According to r²SCAN, a Ga atom (bonded to 4 O and 1 H; to 4 O without the defect; 1.95 Å from the defect) at an O vacancy holding one H (charge -1; as H on metal; the missing O was bonded to 3 In; nearest metals In at 1.9 Å, In at 1.9 Å, In at 2.0 Å, Zn at 2.9 Å and Ga at 3.5 Å) in a-InGaZnO4 (cooling rate 3 K/ps) (remark: such values missed their lab check; a learned potential made the glass; metals trap two of the electrons, and in HSE06 such forms are almost never as stable as charge +1; includes a lasting rearrangement of the glass) has a ⁷¹Ga QCC (C_Q) of 6.0 MHz and a quadrupolar asymmetry of 0.39.